Simulation summary

When C17H12Cl2N2O2S2 (P-1, triclinic) is calculated with r2SCAN+rVV10, the per-atom electron population of the occupied N(2p) states is 3.3, the nitrogen 2p band centre (filled states only, valence band top at zero) is -3.92 eV, the per-atom electron population of the occupied S(3p) states is 3.9, the sulfur 3p band centre (filled states only, valence band top at zero) is -2.80 eV, the per-atom electron population of the occupied Cl(3p) states is 5.1 and the chlorine 3p band centre (filled states only, valence band top at zero) is -3.32 eV.
We ran r²SCAN on La3Rh4Sb4 (Immm) and found that its per-atom electron population of the occupied Sb(5s) states is 1.5, its mean energy of the filled antimony 5s states measured from the Fermi level is -10.06 eV, its per-atom electron population of the occupied Sb(5p) states is 3.4 and its mean energy of the filled antimony 5p states measured from the Fermi level is -3.50 eV.
We ran r²SCAN on Ti2Fe21B6 (Fm-3m, cubic) and found that its per-atom electron population of the occupied Ti(3d) states is 2.9, its mean energy of the filled titanium 3d states measured from the Fermi level is -2.10 eV, its per-atom electron population of the occupied Fe(3d) states is 6.7, its mean energy of the filled iron 3d states measured from the Fermi level is -2.82 eV, its per-atom electron population of the occupied B(2p) states is 3.0 and its mean energy of the filled boron 2p states measured from the Fermi level is -4.35 eV.
We ran r2SCAN+U on Cu2O(SeO4) (C2/m, monoclinic) and found that its per-atom electron population of the occupied Cu(3d) states is 9.2, its copper 3d band centre (filled states only, valence band top at zero) is -3.24 eV, its per-atom electron population of the occupied Se(4p) states is 1.4, its selenium 4p band centre (filled states only, valence band top at zero) is -6.45 eV, its per-atom electron population of the occupied O(2p) states is 5.0 and its oxygen 2p band centre (filled states only, valence band top at zero) is -3.28 eV.
We ran r²SCAN on Ca3Pd2P3 (Cmcm, orthorhombic) and found that its per-atom electron population of the occupied Pd(4d) states is 9.4, its mean energy of the filled palladium 4d states measured from the Fermi level is -3.35 eV, its per-atom electron population of the occupied P(3p) states is 4.3 and its mean energy of the filled phosphorus 3p states measured from the Fermi level is -3.14 eV.
When Ba4RhGa3 (Pmm2, orthorhombic) is calculated with r²SCAN, the per-atom electron population of the occupied Ga(4p) states is 2.8 and the mean energy of the filled gallium 4p states measured from the Fermi level is -1.63 eV.
We ran r²SCAN on Rb2NaCdF6 (Fm-3m) and found that its per-atom electron population of the occupied Rb(4p) states is 6.0, its mean energy of the filled rubidium 4p states measured from the Fermi level is -7.54 eV, its per-atom electron population of the occupied Cd(4d) states is 9.7, its mean energy of the filled cadmium 4d states measured from the Fermi level is -5.80 eV, its per-atom electron population of the occupied F(2p) states is 5.7 and its mean energy of the filled fluorine 2p states measured from the Fermi level is -1.66 eV.
We ran r²SCAN on Sr3Rh2Pd2As4 (P-3m1) and found that its per-atom electron population of the occupied As(4p) states is 4.0 and its mean energy of the filled arsenic 4p states measured from the Fermi level is -3.17 eV.
We ran r²SCAN on La2Ag3In4Al (P-4m2, tetragonal) and found that its per-atom electron population of the occupied In(5s) states is 1.2, its mean energy of the filled indium 5s states measured from the Fermi level is -5.81 eV, its per-atom electron population of the occupied In(5p) states is 2.3, its mean energy of the filled indium 5p states measured from the Fermi level is -2.46 eV, its per-atom electron population of the occupied Al(3p) states is 2.2 and its mean energy of the filled aluminum 3p states measured from the Fermi level is -3.09 eV.
We ran r2SCAN+rVV10 on Ba2Cu (C2/m, monoclinic) and found that its per-atom electron population of the occupied Ba(5p) states is 6.0, its barium 5p band centre (filled states only, valence band top at zero) is -14.47 eV, its per-atom electron population of the occupied Cu(3d) states is 9.9 and its copper 3d band centre (filled states only, valence band top at zero) is -2.98 eV.
We ran r2SCAN+rVV10 on RbNaAgP (P21/m) and found that its per-atom electron population of the occupied Rb(4p) states is 6.0, its rubidium 4p band centre (filled states only, valence band top at zero) is -11.86 eV, its per-atom electron population of the occupied Ag(4d) states is 9.8, its silver 4d band centre (filled states only, valence band top at zero) is -4.28 eV, its per-atom electron population of the occupied P(3p) states is 4.5 and its phosphorus 3p band centre (filled states only, valence band top at zero) is -1.29 eV.
We ran r²SCAN on bodieite (Bi2(SO4)(TeO3)2) and found that its per-atom electron population of the occupied Te(5p) states is 1.9, its tellurium 5p band centre (filled states only, valence band top at zero) is -3.86 eV, its per-atom electron population of the occupied S(3p) states is 1.2, its sulfur 3p band centre (filled states only, valence band top at zero) is -6.13 eV, its per-atom electron population of the occupied O(2p) states is 5.0 and its oxygen 2p band centre (filled states only, valence band top at zero) is -2.59 eV.
We ran r²SCAN on Rb3CdSn4 (Pmmn) and found that its per-atom electron population of the occupied Sn(5p) states is 3.0 and its mean energy of the filled tin 5p states measured from the Fermi level is -2.58 eV.
We ran r²SCAN on Mn4Co8Ge3Si (R-3m, rhombohedral) and found that its per-atom electron population of the occupied Ge(4p) states is 3.3, its mean energy of the filled germanium 4p states measured from the Fermi level is -4.69 eV, its per-atom electron population of the occupied Si(3p) states is 3.2 and its mean energy of the filled silicon 3p states measured from the Fermi level is -4.67 eV.
When Ba2AgIn3 (Cm, monoclinic) is calculated with r²SCAN, the per-atom electron population of the occupied Ba(5p) states is 6.0, the mean energy of the filled barium 5p states measured from the Fermi level is -14.01 eV, the per-atom electron population of the occupied Ag(4d) states is 9.8, the mean energy of the filled silver 4d states measured from the Fermi level is -4.65 eV, the per-atom electron population of the occupied In(5s) states is 1.4 and the mean energy of the filled indium 5s states measured from the Fermi level is -5.36 eV.
We ran r2SCAN+rVV10 on Ac2ONI (I-4m2, tetragonal) and found that its per-atom electron population of the occupied N(2p) states is 3.8, its nitrogen 2p band centre (filled states only, valence band top at zero) is -1.18 eV, its per-atom electron population of the occupied I(5p) states is 5.2 and its iodine 5p band centre (filled states only, valence band top at zero) is -3.87 eV.